Calculated properties

- V_O–2H complex near the o-Hf<sub>0.5</sub>Zr<sub>0.5</sub>O<sub>2</sub>(100)/a-SiO<sub>2</sub> interface, in the amorphous SiO<sub>2</sub>, 5.7 Å away from interface 1: hybrid DFT (HSE06) (remark: one site in one model; shallow levels aren't counted; the passivant doesn't stay bonded at the defect; includes a wider rearrangement of the stack) stable charge with the Fermi level at the VBM of orthorhombic Hf0.5Zr0.5O2 4 e, stable charge with the Fermi level at the CBM of orthorhombic Hf0.5Zr0.5O2 0.00 e
- O vacancy near the o-Hf<sub>0.5</sub>Zr<sub>0.5</sub>O<sub>2</sub>(100)/a-Al<sub>2</sub>O<sub>3</sub> interface, interface 1, depth 5.1 Å into a-Al<sub>2</sub>O<sub>3</sub>, 3 aluminum neighbors: HISS (remark: one site in one model; shallow levels aren't counted; a nearby site is lower; a lower state of another sort isn't counted; a lower structure may be missing) stable charge with the Fermi level at the VBM of orthorhombic Hf0.5Zr0.5O2 2 e, stable charge with the Fermi level at the CBM of orthorhombic Hf0.5Zr0.5O2 0.00 e